Ni3CuAl2 (P4/mmm)
functional: MACE-MPA-0 (machine-learned potential)
lowest q = 0 optical phonon frequency ν_opt (minus sign if imaginary): 129.0 cm^-1

tetragonal ZrTiNi₂Ge₄ (P4mm, no. 99), at 15 GPa
functional: LDA
cell volume per atom: 13 Å3/atom